Computed values

When atomic F adsorbed on bare Co(0001) (coverage 1.19 per nm²) is calculated with r2SCAN+rVV10 (remark: this method missed its lab check), the energy of adsorption, negative when adsorption is favorable is -4.55 eV and the Ead referenced to 0.5 F₂ is -3.69 eV.
We ran vdW-DF2 on bis(N,N'-diisopropylacetamidinato)cobalt adsorbed on bare Cu(111) (undissociated, 0.67 molecules/nm²) (remark: the same calculation in r2SCAN+rVV10 missed its lab check; partly dissociated, with a bond stretched by over 18%) and found that its energy of adsorption, negative when adsorption is favorable is -0.75 eV.
We ran r2SCAN+rVV10 on CF₃ adsorbate on a clean TiO₂(101) substrate (anatase phase) (undissociated, 0.86 molecules/nm²) (remark: not checked against measurements; a self-trapped state could be lower; the gap nearly closes, so it's sensitive to the cell and method) and found that its energy of adsorption, negative when adsorption is favorable is -2.07 eV.
We ran RPBE-D3//r2SCAN+rVV10 on O₂ adsorbed at the bare (101̄0) facet of GaN (undissociated, 1.01 molecules/nm²) (remark: not checked against measurements) and found that its energy of adsorption, negative when adsorption is favorable is -0.44 eV.
We ran r2SCAN+rVV10 on trisilylamine adsorbed on amorphous Al2O3 with 7.2 OH per nm² (coverage 0.90 per nm², intact) (remark: not checked against measurements; one small patch, and a learned potential made the glass; the surface is metastable, as it has a lower form) and found that its energy of adsorption, negative when adsorption is favorable is -0.81 eV.
When SiH₃OC(CH₃)(CHC(CH₃)(O)) adsorbed on Co/Si-terminated CoSi₂(110) is calculated with rev-vdW-DF2 (remark: this method missed its lab check; a lower, chelated state may have been missed; some starts fell apart, so it may be short-lived), the Ead (negative = bound) is -1.84 eV and the formation energy referenced to gas-phase CH₄, H₂O, SiH₄ and H₂ is 3.30 eV.
We ran optB88-vdW//rev-vdW-DF2 on MoF4 adsorbed on Mo(110) (remark: the same calculation in rev-vdW-DF2 missed its lab check) and found that its Ead (negative = bound) is -4.35 eV and its formation energy relative to Mo(s), HF(g) and H₂(g) is -4.37 eV.
When AlMe2(OiPr) adsorbed on bare InP(110) (undissociated, 0.68 molecules/nm²) is calculated with r2SCAN+rVV10 (remark: this method missed its lab check; counts from the monomer, though the vapour can be largely dimers), the energy of adsorption, negative when adsorption is favorable is -1.96 eV.
We ran ωB97M-V//r2SCAN+rVV10 on Ta(NMe2)5 adsorbed on bare Ge(100), with buckled dimers (p(2×2)) (undissociated, 0.78 molecules/nm²) (remark: the same calculation in r2SCAN+rVV10 missed its lab check; partly dissociated, with a bond stretched by over 18%; at best metastable, as a reacted form is lower in r2SCAN+rVV10) and found that its energy of adsorption, negative when adsorption is favorable is -1.66 eV.
When CH₃CCH on CsCl-type RuSi(110) terminated by both Ru and Si is calculated with optB88-vdW//rev-vdW-DF2 (remark: the same calculation in rev-vdW-DF2 missed its lab check), the Ead (negative = bound) is -1.69 eV and the formation energy w.r.t. CH₄(g) + H₂(g) is 3.08 eV.
We ran r2SCAN+rVV10//rev-vdW-DF2 on PF₃_ad on the mixed Ni–Si termination of NiSi(111) already covered by Si adatoms at an areal density of 13.0 nm⁻² (cell cross-section 1.54 nm^2) (remark: the same calculation in rev-vdW-DF2 missed its lab check on clean surfaces; the search may have missed a lower arrangement of the layer) and found that its Ead (negative = bound) is -0.43 eV.
We ran optB88-vdW//rev-vdW-DF2 on Ru(0001) with adsorbed cyclo-C(CH₂CH₃)CH₂CH₂CH₂CH (remark: the same calculation in rev-vdW-DF2 missed its lab check) and found that its Ead (negative = bound) is -1.48 eV and its formation energy w.r.t. CH₄(g) + H₂(g) is 4.39 eV.
When SO₂ on the bare rhodium (111) surface (undissociated, 1.01 molecules/nm²) is calculated with rev-vdW-DF2 (remark: the same calculation in r2SCAN+rVV10 missed its lab check), the energy of adsorption, negative when adsorption is favorable is -1.88 eV.
When HfCl4 adsorbed on hydroxylated hexagonal La2O3(0001), with 10.0 OH per nm² (coverage 0.83 per nm², intact) is calculated with r2SCAN+rVV10 (remark: not checked against measurements; one of several forms of this termination; the surface is metastable, as it has a lower form; a bond of the surface opens), the energy of adsorption, negative when adsorption is favorable is -3.93 eV.
When atomic S adsorbed on α-quartz SiO2(0001) with 9.7 geminal silanols per nm² (θ = 0.70 nm⁻²) is calculated with rev-vdW-DF2//r2SCAN+rVV10 (remark: the same calculation in r2SCAN+rVV10 missed its lab check; at best metastable, as a reacted form is lower in r2SCAN+rVV10), the energy of adsorption, negative when adsorption is favorable is -0.71 eV.
When SiHBr₃ surface species on an WSi₂(112) slab (tetragonal, Si-terminated) is calculated with r2SCAN+rVV10//rev-vdW-DF2 (remark: the same calculation in rev-vdW-DF2 missed its lab check), the Ead (negative = bound) is -0.52 eV and the formation energy (gas-phase references: HBr, SiH₄, H₂) is -2.93 eV.